La4Pt2Cu5Ag (Fmm2) by DFT-HSE06 (remark: doubtful: the cell and its end members may not have kept one structure) -> energy of mixing from La2PtCu3 and La2PtAg3 in the Pmm2 structure 0.732 meV/atom